LaTa2Ir2 (space group I4/mmm) by r2SCAN meta-GGA -> DOS within ~0.4 eV of E_F 0.582 states/eV per atom